First-principles data

wurtzite aluminium nitride [P6<sub>3</sub>mc, hexagonal], tungsten at the aluminum position, charge +1, spin 1, about C3v symmetry, nucleus: N with 3 Al at 1.90 to 1.92 Å and 1 W at 1.97 Å, 1.97 Å from the atom with the most spin, mean of 3 alike | r2SCAN on HSE06 geometries (remark: in a test radical the isotropic part was over 25% off the all-electron value) | ¹⁴N Fermi contact hyperfine constant: 0.60 MHz | ¹⁴N dipolar HFCC A<sub>dip</sub> (A∥ = A<sub>iso</sub> + 2A_dip): 1.47 MHz
Si vacancy with added 2 H near the interface of SiO2 on the polar faces of 4H-SiC, in the 4H-SiC, 0.7 Å away from interface 1 with SiO<sub>2</sub>, Si face (0001) | HSE06 (remark: one site in one model; not checked against measurements) | binding energy (positive if bound) relative to 2 separate atoms of interstitial H 7.0 Å into the 4H-SiC (Fermi level at the CBM of 4H-SiC): 5.86 eV
low-density amorphous form of SiO<sub>2</sub>, reaction Si-O + H2 → Si-H + H-O of one molecule with one Si-O bond, local geometry of one site selected for a low transition state: Si–O 1.62 Å, Si–O–Si 129°, 4 O nearest neighbours at the attacked Si, 2 Si at the leaving O | r2SCAN+rVV10 (remark: the glass is a bond-switching model) | zero-point correction ΔE<sub>ZPE</sub> for the intact molecule adjacent to the bond before reaction (vs. isolated molecule and pristine glass): 0.03 eV | ZPE(TS) − ZPE(free gas) − ZPE(empty glass): 0.12 eV | ΔZPE of reaction (vs. free molecule + bare glass): 0.25 eV
rutile titanium(IV) oxide [P4<sub>2</sub>/mnm, tetragonal], iridium at the titanium position, charge +3, S = 1, approximately D2h symmetry | DD-PBE0 on HSE06 geometries (remark: the ground state is unsure) | total spin population on the Ir atoms: 0.99 electrons | total spin population on the O atoms: 0.99 electrons | total spin population on the Ti atoms: 0.03 electrons
Si(100)-(2×1), with one F on each dimer atom, F atom (bonded to Si of the surface) of reacted hexafluorobutadiene (split into C4F5 (on Si) and F (on Si)), coverage 0.85 per nm² | PBEsol ΔSCF on r2SCAN+rVV10 geometries (remark: not checked against measurements; other products may be lower) | F 1s core-level shift vs. gas-phase C<sub>4</sub>F<sub>6</sub> (F bonded to C, F–C bond length 1.35 Å): -1.51 eV
low-density amorphous structure of InGaZnO<sub>4</sub> at 5.24 grams per cubic centimetre, O atom (bonded to 1 In, 1 Ga and 2 Zn; 3.43 Å from the defect) at interstitial H (charge -1; as a hydroxyl; nearest metals Zn at 2.5 Å, Zn at 2.6 Å, In at 2.8 Å, Ga at 2.9 Å and Zn at 3.1 Å) | r²SCAN (remark: such values missed their lab check; a learned potential made the glass; the structure isn't a minimum in HSE06; metals trap two of the electrons, and in HSE06 such forms are almost never as stable as charge +1) | electric quadrupole coupling constant C_Q of the O-17 nucleus: 3.73 MHz | electric-field-gradient (EFG) asymmetry η: 0.49
fluorosilicate glass (SiOF) with 7% F (modelled as Si36F8O68), reaction Si-O + H2S → Si-SH + H-O of one molecule with one Si-O bond, at one 1.59 Å bond picked as typical, with the attacked Si bonded to 1 F and 3 O, and the leaving O to 2 Si at an angle of 153° to the bond, in the product | r2SCAN+rVV10 (remark: the glass is a bond-switching model; the attacked bond doesn't fully break) | distance of the departing oxygen atom from the attacked silicon atom: 1.81 angstrom | r(Si_attacked–S_molecule): 2.13 angstrom | distance d(S–H) between the molecule's S and the H being transferred: 3.84 angstrom | r(leaving O···transferred H): 0.98 angstrom
amorphous mixed oxide of indium, gallium and zinc in the atomic proportions 1:4:1, O atom (bonded to 2 Ga and 1 Zn at 1.84 to 1.93 Å), no defects, quench #4 | r²SCAN (remark: such values missed their lab check; a learned potential made the glass) | electric quadrupole coupling constant C_Q of the O-17 nucleus: 5.13 MHz | electric-field-gradient (EFG) asymmetry η: 0.35
metathesis reaction GeH<sub>4</sub> + Al(C<sub>2</sub>H<sub>5</sub>)<sub>3</sub> → GeH<sub>3</sub>CH<sub>2</sub>CH<sub>3</sub> + AlH(C<sub>2</sub>H<sub>5</sub>)<sub>2</sub> in the gas phase | ωB97X-D3(BJ) | ΔS of reaction at 1 bar and 298 K: 30.7 J/(mol K) | ΔZPE_rxn: 2.4 kJ mol⁻¹
an O vacancy near the interface of HfO2/SiO2 on Si(001) (model 2), 0.8 Å into the amorphous SiO2 from interface 1, the upper (001) face of Si against SiO2 | r²SCAN (remark: one site in one model; one charge is only metastable; the same calculation in HSE06 missed its lab check) | E<sub>t</sub> − E<sub>v</sub> (+2/0), Si: -1.61 eV
gaseous Mn(OAc)2, name: bis(acetato)manganese | binary-encounter-Bethe (BEB) theory on G0W0 levels//ωB97X-D3(BJ) (remark: not checked against measurements) | total electron-impact ionization cross section Q<sub>ion</sub>(100 eV): 18.9 Å² | total electron-impact ionization cross section Q<sub>ion</sub>(200 eV): 16.2 Å² | total electron-impact ionization cross section Q<sub>ion</sub>(500 eV): 10.2 Å² | total electron-impact ionization cross section Q<sub>ion</sub>(1000 eV): 6.34 Å²
amorphous In-Ga mixed oxide with a molar In-to-Ga ratio of 3:1, In atom (bonded to 5 O; to 4 O without the defect; 3.80 Å from the defect) at an O vacancy (charge 0; the missing O was bonded to 2 In and 2 Ga; nearest metals Ga at 1.7 Å, In at 2.3 Å, Ga at 2.4 Å, In at 2.5 Å and Ga at 3.5 Å) | HSE06 on r2SCAN geometries (remark: such values missed their lab check, which had only other elements; a learned potential made the glass; the structure isn't a minimum in HSE06; it may ionize in a larger cell) | ¹¹⁵In NMR quadrupolar coupling parameter C_Q: -174 MHz
polar orthorhombic (Pca21) Hf<sub>0.5</sub>Zr<sub>0.5</sub>O<sub>2</sub> with Y on 6.25% of the cation sites and W on 3.12% of the cation sites, σ = 0, Zr<sub>15</sub>Hf<sub>14</sub>Y<sub>2</sub>WO<sub>64</sub> SQS (one configuration), homogeneous P reversal through P4_2/nmc | HSE06 on r2SCAN+rVV10 geometries (remark: not checked against measurements) | ferroelectric switching barrier: 41.4 meV per formula unit
amorphous In-Ga-Zn oxide (In:Ga:Zn = 10:1:1), O atom (bonded to 4 In; 3.55 Å from the defect) at an O vacancy (charge 0; the missing O was bonded to 3 In; nearest metals In at 2.1 Å, In at 2.2 Å, In at 2.8 Å, In at 3.6 Å and In at 3.6 Å) | r²SCAN (remark: such values missed their lab check; a learned potential made the glass; it may ionize in a larger cell; includes a lasting rearrangement of the glass; the sign means little, as η is near 1) | electric quadrupole coupling constant C_Q of the O-17 nucleus: -0.91 MHz | electric-field-gradient (EFG) asymmetry η: 0.94
amorphous In-Zn mixed oxide with a molar In-to-Zn ratio of 5:1, O atom (bonded to 4 In at 2.14 to 2.21 Å), no defects, quench #5 | HSE06 on r2SCAN geometries (remark: such values missed their lab check; a learned potential made the glass) | electric quadrupole coupling constant C_Q of the O-17 nucleus: 2.87 MHz
CH<sub>2</sub>N* → HCN* + H* on a RuSi(110) slab (CsCl type, Ru/Si-terminated) with a preadsorbed Si coverage of 14.4 nm⁻², slab cell with a surface area of 0.97 nm² | rev-vdW-DF2 (remark: not checked against measurements; the surface itself rearranges) | Δ<sub>r</sub>E for separately adsorbed species: 0.76 eV
gas-phase dissociation InMe(NEt2) → InMe + NEt2 | CCSD(T)//ωB97X-D3(BJ) (remark: not checked against measurements) | energy required to break the bond at T = 0 K: 1.09 eV
amorphous Cu<sub>50</sub>Ta<sub>50</sub> with one added Y atom, initially placed in the largest voids and relaxed, averaged over sites | RPBE on r2SCAN geometries (remark: the same calculation in r2SCAN missed its lab check; a learned potential made the glass; other atoms move most in some hops; single hops understate the barrier to diffusion) | migration barrier of the lowest-energy single hop, relative to its starting site: 1.65 eV
ditantalum carbide [P-3m1, trigonal], germanium at the tantalum position | r²SCAN | Bader charge on Ge: -0.42 e | local magnetic moment on Ge: 0 μB | defect relaxation volume: -0.4 Å^3 | closest Ge-C contact: 2.58 angstrom | closest Ge-Ta contact: 2.69 angstrom
amorphous mixed oxide of indium, gallium and zinc in the atomic proportions 3:1:1, O atom (bonded to 3 In and 1 Zn; 2.95 Å from the defect) at an O vacancy (charge +2; the missing O was bonded to 2 In and 1 Ga; nearest metals Ga at 1.7 Å, In at 2.1 Å, In at 2.3 Å, In at 3.2 Å and Ga at 3.3 Å) | r²SCAN (remark: not checked against measurements; a learned potential made the glass; without the cell's charged background, about 0.2 eV higher per unit of positive charge; with the core hole its sign may differ) | initial-state ΔBE(O 1s) vs. the O mean in the defect-free film: 0.51 eV | O 1s BE shift (initial state only, same atom, defective minus pristine): 0.12 eV
bare rutile SnO2(110), etch step ClF3(g) → ClF2 (on 1 O) + F (on 1 Sn) (ClF3 breaking its Cl-F bond), 1.29 nm² cell | HSE06-D3(BJ)//r2SCAN+rVV10 (remark: sensitive to the slab's thickness) | calculated electronic band gap of the thin slab prior to the step, with surface states included: 2.37 eV | position of the slab's highest filled level prior to reaction, with the vacuum level set to zero: -8.66 eV | E<sub>LUMO</sub> − E<sub>vac</sub> of the slab before reaction: -6.29 eV | calculated E<sub>g</sub> of the thin slab with adsorbed products, surface states included: 2.41 eV
β-gallia, defect pair of calcium at the gallium position and lithium at the gallium position, charge -2, spin 1/2, on the Ga site with 4 O at a mean 1.84 Å and the Ga site with 6 O at a mean 2.00 Å, about C1 symmetry, nucleus: Ga with 4 O at 1.78 to 1.89 Å, 3.01 Å from the atom with the most spin | HSE06 (remark: the isotropic part lacks core polarization) | ⁶⁹Ga principal hyperfine coupling constant (smallest in magnitude): -6.33 MHz | intermediate-magnitude principal value of the ⁶⁹Ga hyperfine tensor: -7.95 MHz | ⁶⁹Ga A-tensor eigenvalue of largest magnitude: -7.98 MHz
amorphous In-Zn mixed oxide with a molar In-to-Zn ratio of 1:2, H on metal at an O vacancy holding two H (charge 0) | r²SCAN (remark: such values missed their lab check, which had only other elements; a learned potential made the glass; some sites include a lasting rearrangement of the glass) | avg. absolute ²H QCC (C_Q, 16 sites): 0.051 MHz | smallest ²H NMR quadrupolar coupling magnitude C_Q in a set of 16 sites: 0.035 MHz | largest ²H NMR quadrupolar coupling magnitude C_Q in a set of 16 sites: 0.096 MHz | ²H NQCC (C_Q) magnitude scatter (1σ, N = 16 sites): 0.014 MHz | average absolute quadrupolar coupling constant C_Q of H-2, 8 sites bonded to 1 In and 1 Zn: 0.054 MHz | average absolute quadrupolar coupling constant C_Q of H-2, 3 sites bonded to 1 In and 2 Zn: 0.048 MHz
gas-phase silylation SiH(N(CH3)2)3 + Si2H6 → CH3N(CH3)SiH(SiH3)N(CH3)CH3 + SiH3N(CH3)2 | transition-state theory with Eckart tunneling on ωB97M-V//ωB97X-D3(BJ) (remark: not checked against measurements) | log10 of the reaction efficiency k/k<sub>coll</sub> at 100 °C in the high-pressure limit: -30.2 | log10 of the reaction efficiency k/k<sub>coll</sub> at 200 °C in the high-pressure limit: -25.3 | log10 of the reaction efficiency k/k<sub>coll</sub> at 300 °C in the high-pressure limit: -22.1 | log10 of the reaction efficiency k/k<sub>coll</sub> at 400 °C in the high-pressure limit: -19.8